Calculated properties

Q: What does PBEsol give for monoclinic Zr8N2O (C2/m, No. 12)?
A: The electronic density of states near the Fermi level (within about 0.4 eV) is 0.628 states/eV per atom.

Task: estimate the HSE06 result for a K-for-Sr substitution in orthorhombic Zn4AuSr2Ge3 (C222, No. 21) (1 in 6).
Answer: electronic density of states near the Fermi level (within about 0.4 eV) 0.252 states/eV per atom

Q: What does r²SCAN+rVV10 give for Au substituting for Co in TiVMoCo (P4mm) (1 in 8)?
A: The electronic density of states near the Fermi level (within about 0.4 eV) is 0.897 states/eV per atom.

Task: estimate the HSE06 result for a Pt-for-Ag substitution in cubic AgCoMo6 (Pm-3, No. 200) (1 in 4).
Answer: electronic density of states near the Fermi level (within about 0.4 eV) 0.564 states/eV per atom, spin polarisation near the Fermi level -3.00 % and largest atomic spin magnetic moment 2.359 μB

Task: estimate the GAM result for TiTaIr2Co4 (Pmm2).
Answer: electronic density of states near the Fermi level (within about 0.4 eV) 1.111 states/eV per atom

Task: estimate the r²SCAN+SOC result for a Sc-for-Ca substitution (15-fold site) in triclinic Ga3Cu8Ca3 (P-1, No. 2) (1 in 6).
Answer: electronic density of states near the Fermi level (within about 0.4 eV) 0.414 states/eV per atom

Q: What does r²SCAN+D3(BJ) give for an In-for-Pt substitution in L12 Pt3Ti (Pm-3m, No. 221) (16.7% In) (remark: doubtful: the average over energy may be far from the value at the Fermi level itself, and can even change the other way)?
A: The electronic density of states near the Fermi level (within about 0.4 eV) is 0.924 states/eV per atom.

Task: estimate the HSE06 result for a Pd-for-Al substitution in A15 AlMo3 (Pm-3n, No. 223) (1 in 8).
Answer: electronic density of states near the Fermi level (within about 0.4 eV) 0.356 states/eV per atom

Q: What does vdW-DF2 give for a Zr-for-Sr substitution in orthorhombic Sn4Cu3PdSr2 (C222, No. 21) (1 in 6)?
A: The electronic density of states near the Fermi level (within about 0.4 eV) is 0.446 states/eV per atom.

Q: What does WC give for rhombohedral ZnFeLa2O6 (R-3, No. 148) (remark: doubtful: the result may owe much to the strain of another method's geometry)?
A: The electronic density of states near the Fermi level (within about 0.4 eV) is 0.419 states/eV per atom, the spin polarisation near the Fermi level is -83.13 % and the largest atomic spin magnetic moment is 1.805 μB.

Task: estimate the HSE12s result for orthorhombic CuCaSrGe2Si (Fmmm, No. 69).
Answer: electronic density of states near the Fermi level (within about 0.4 eV) 0.161 states/eV per atom

Q: What does rev-vdW-DF2 give for a neutral Pd vacancy (4-fold site) in tetragonal Al4AgPd3Y2 (P-4m2, No. 115) (30-atom cell)?
A: The electronic density of states near the Fermi level (within about 0.4 eV) is 0.620 states/eV per atom.

Q: What does PBEsol give for a Cu-for-Rh substitution (next to 4 Ir and 8 Rh) in tetragonal ZnRh6Ir (P4/mmm, No. 123) (1 in 24)?
A: The electronic density of states near the Fermi level (within about 0.4 eV) is 1.004 states/eV per atom.

Q: What does r2SCAN give for a C-for-P substitution in hexagonal AlGa2N2P (P6_3mc, No. 186) (1 in 6)?
A: The electronic density of states near the Fermi level (within about 0.4 eV) is 0.056 states/eV per atom.

Task: estimate the HSE06 result for Li substituting for Cu in Rh3Cu (I4/mmm) (1 in 8).
Answer: electronic density of states near the Fermi level (within about 0.4 eV) 0.732 states/eV per atom

Q: What does r²SCAN+D3(BJ)+SOC give for a neutral Pd-on-Ag antisite in CaPd2Ag4 (I4/mmm) (28-atom cell)?
A: The electronic density of states near the Fermi level (within about 0.4 eV) is 0.331 states/eV per atom.

Task: estimate the PBEsol result for monoclinic Cu3Ni2Co2 (Cm, No. 8).
Answer: electronic density of states near the Fermi level (within about 0.4 eV) 0.973 states/eV per atom, spin polarisation near the Fermi level -43.62 % and largest atomic spin magnetic moment 1.633 μB

Q: What does N12 give for an I-for-Te substitution in rhombohedral BiAgTe2 (R-3m, No. 166) (1 in 14) (remark: doubtful)?
A: The electronic density of states near the Fermi level (within about 0.4 eV) is 0.237 states/eV per atom.

Q: What does PBEsol give for a neutral Ca vacancy in Ca2Ag3AlSn4 (P-4m2) (30-atom cell)?
A: The electronic density of states near the Fermi level (within about 0.4 eV) is 0.285 states/eV per atom.

Task: estimate the rVV10 result for a Hf-for-Pd substitution (site 1 of 2) in D022 Pd3Nb (I4/mmm, No. 139) (1 in 27).
Answer: electronic density of states near the Fermi level (within about 0.4 eV) 0.563 states/eV per atom

Task: estimate the HSE06 result for La4RuAu (C2/c).
Answer: electronic density of states near the Fermi level (within about 0.4 eV) 0.811 states/eV per atom

Task: estimate the r2SCAN result for a neutral interstitial C atom in hexagonal Rh6SrGe3Si (P-6m2, No. 187) (33-atom cell).
Answer: electronic density of states near the Fermi level (within about 0.4 eV) 0.362 states/eV per atom

Q: What does r²SCAN+SOC give for a neutral Te vacancy (site 4 of 4) in trigonal WNbTe4 (P-3m1, No. 164) (48-atom cell) (remark: doubtful: the cells may differ in a second way, such as a distortion that only some of them made, so their differences needn't come from the stated change)?
A: The electronic density of states near the Fermi level (within about 0.4 eV) is 0.331 states/eV per atom.

Q: What does r2SCAN give for orthorhombic Cr2CO (Cmcm, No. 63) (remark: doubtful: the cells may be in different spin or electronic states, so their differences needn't come from the stated change)?
A: The electronic density of states near the Fermi level (within about 0.4 eV) is 0.537 states/eV per atom, the spin polarisation near the Fermi level is 67.38 % and the largest atomic spin magnetic moment is 2.668 μB.

Task: estimate the BEEF-vdW result for Li substituting for Ga in Cu6ZnGa (P-6m2) (1 in 6).
Answer: electronic density of states near the Fermi level (within about 0.4 eV) 0.292 states/eV per atom

Q: What does r2SCAN give for a neutral Zr vacancy in monoclinic ZrLaTe3 (C2/m, No. 12) (30-atom cell)?
A: The electronic density of states near the Fermi level (within about 0.4 eV) is 0.390 states/eV per atom.

Task: estimate the LDA result for Mg substituting for Mn (next to 4 Ge and 4 Mn) in inverse Heusler Mn2CoGe (F-43m) (25% Mg).
Answer: electronic density of states near the Fermi level (within about 0.4 eV) 0.665 states/eV per atom, spin polarisation near the Fermi level 36.77 %, total spin magnetic moment of the cell 7.087 μB and largest atomic spin magnetic moment 2.764 μB

Task: estimate the LDA result for a neutral Sc-on-Sr antisite (site 1 of 2) in Sr3ScTa2O9 (P-3m1) (30-atom cell).
Answer: electronic density of states near the Fermi level (within about 0.4 eV) 0.332 states/eV per atom

Task: estimate the PBEsol result for Er substituting for Cd in CdO (Fm-3m) (1 in 16).
Answer: electronic density of states near the Fermi level (within about 0.4 eV) 0.205 states/eV per atom, spin polarisation near the Fermi level -85.91 %, total spin magnetic moment of the cell 2.797 μB and largest atomic spin magnetic moment 2.701 μB

Q: What does BEEF-vdW give for a Ca-for-Y substitution in cubic Laves phase Co2Y (1 in 8)?
A: The electronic density of states near the Fermi level (within about 0.4 eV) is 1.154 states/eV per atom, the spin polarisation near the Fermi level is -57.33 %, the total spin magnetic moment of the cell is 15.3 μB and the largest atomic spin magnetic moment is 1.256 μB.

Q: What does r2SCAN give for monoclinic Nb4Ta4Zr3Hf (Cm, No. 8)?
A: The electronic density of states near the Fermi level (within about 0.4 eV) is 1.257 states/eV per atom and the alloy formation enthalpy from the P3m1 parent compounds HfTaNb and ZrTaNb is 0.099 meV atom⁻¹.

Q: What does r2SCAN give for CoCN2 (P63/mmc)?
A: The electronic density of states near the Fermi level (within about 0.4 eV) is 0.337 states/eV per atom.